DFT results

Task: estimate the HSE06 result for Si on Ga's site next to a vacancy of Ga in zinc-blende GaAs [F-43m] (charge -1, spin 1/2, about C1 symmetry, nucleus: As with 4 Ga at 2.46 to 2.50 Å, 4.08 Å from the atom with the most spin) (remark: the isotropic part lacks core polarization; in a test radical the isotropic part was over 25% off the all-electron value).
Answer: principal ⁷⁵As hyperfine value (smallest in size) 4.62 MHz, principal ⁷⁵As hyperfine value (middle in size) 5.75 MHz and principal ⁷⁵As hyperfine value (largest in size) 60.1 MHz